[ωB97M-V//ωB97X-D3(BJ)] gas-phase reaction GeH(OCH₃)₃ + CH₃OH → Ge(OCH₃)₄ + H₂: Eckart tunneling factor at the highest transition state (100 °C) = 4.1, Eckart tunneling factor at the highest transition state (200 °C) = 2.2, Eckart tunneling factor at the highest transition state (300 °C) = 1.7, Eckart tunneling factor at the highest transition state (400 °C) = 1.4
[ωB97M-V//ωB97X-D3(BJ)] vapor-phase ligand metathesis of VCl₄ with SiH(CH₃)₃ giving VHCl₃ and SiCl(CH₃)₃: Eckart tunneling factor at the highest transition state (100 °C) = 1, Eckart tunneling factor at the highest transition state (200 °C) = 1, Eckart tunneling factor at the highest transition state (300 °C) = 1, Eckart tunneling factor at the highest transition state (400 °C) = 1